DFT results

With LAK on r2SCAN geometries, we obtain for an O atom (bonded to 2 Ga and 1 Zn; 3.75 Å from the defect) at interstitial H (charge +1; as a hydroxyl; nearest metals Ga at 2.4 Å, Zn at 2.6 Å, Ga at 2.6 Å, Ga at 3.1 Å and Zn at 3.1 Å) in InGaZnO4 in the amorphous phase (remark: such values missed their lab check; a learned potential made the glass; the sign means little, as η is near 1) a C_Q (e²qQ/h) of ¹⁷O of -3.66 MHz.